DFT results

the intermediate in the aqueous cleavage of the Si-B bond of SiH2(OH)-BH3⁻ (a cluster model of boron-doped silicon) by HF2⁻ with NH4⁺ (3 further explicit waters, etchant at 1 mol/L, its parts already together, direct path with no adduct; at this point: with the bond whole) was studied in ωB97M-V/SMD//B3LYP-D4, where its Si(central)–B(leaving) Wiberg index equals 0.34, its net atomic charge of the silicon centre from intrinsic atomic orbitals equals 1.25 e and its IAO partial charge of the leaving boron atom equals -0.36 e.